DFT results

Task: estimate the PBE+D3(BJ) result for orthorhombic Mo₂ReS₈Ti [Pmm2].
Answer: longest Re–X distance (X = first-shell neighbor) 2.392 Å

Task: estimate the PBE+D3(BJ) result for Mo3ReS8 [Imm2] (+2% biaxial strain in the (001) plane).
Answer: longest Re–X distance (X = first-shell neighbor) 2.409 Å and lattice strain Δd/d0 of the (001) planes -0.554 %

Task: estimate the PBE result for Re3B [Cmcm] (+1% uniaxial strain along [010]).
Answer: longest Re–X distance (X = first-shell neighbor) 2.255 Å and average Poisson strain -0.330 %